First-principles data

| formula | symmetry | system | method | result |
|---|---|---|---|---|
| Ba2LaAg6 | P6/mmm | (10-10) slab, slab thickness = 21.6 Å | HSE06 hybrid DFT | theoretical bandgap 0.00 eV |
| Hf2Cu2Ga | P4/mbm | (101) slab, slab thickness = 13.2 Å | AM05 | WF 3.23 eV |